Computed values

[TASK on r2SCAN geometries] 4H-SiC (P63mc) with a substitutional Te concentration of 3.0×10²¹/cm³ (6.25% of C lattice sites), periodic array of neutral dopants, site beside 4 Si (hexagonal), at the undoped r2SCAN lattice, site symmetry 3m, no spin-orbit coupling (remark: not checked against measurements; another form is close in energy, and other methods may prefer it; the valence band edge is ill-defined): calculated mean energy of the second-lowest impurity band in the gap (above the valence band edge) = 1.24 eV, calculated bottom of the second-lowest impurity band in the gap (above the valence band edge) = 0.87 eV, calculated top of the second-lowest impurity band in the gap (above the valence band edge) = 1.72 eV, filling of the second-lowest impurity band in the gap = 100 %, share on Te of the second-lowest impurity band in the gap = 20 %, share on Te's neighbors of the second-lowest impurity band in the gap = 29 %